Simulation summary

When a Zn atom (bonded to 4 O; 2.83 Å from the defect) at an O vacancy holding one H (charge -1; as H on metal; the missing O was bonded to 3 In; nearest metals Ga at 1.6 Å, In at 2.1 Å, In at 2.1 Å, In at 2.2 Å and In at 3.9 Å) in a-InGaZnO (In:Ga:Zn = 10:1:1) is calculated with HSE06 on r²SCAN geometries (remark: such values missed their lab check; a learned potential made the glass; it may ionize in a larger cell; metals trap two of the electrons, and in HSE06 such forms are almost never as stable as charge +1), the C_Q(⁶⁷Zn) is 22.8 MHz.
We ran DFT (PBEsol) on Cl substituting for Al in cubic AlPt (P2_13) (remark: not checked against measurements) and found that its formation energy above that of the most favorable Cl site, at the Pt-rich extreme where the formation energy of a native defect falls to zero is 0.00 eV, its formation energy above that of the most favorable Cl site, at the Al-rich extreme where the formation energy of a native defect falls to zero is 2.79 eV and its ΔEf relative to the most stable Cl site (midpoint chemical potentials) is 0.88 eV.